PET-MAD (a learned potential) gives O hopping along O-Si⁴⁺-O at a Si(110)/SiO2 interface, model G (around 40: Si-O-Si 165° and 133°) at -0.1% strain a final-state energy relative to the initial state of the hop of -0.211 eV and a hopping barrier of 0.594 eV.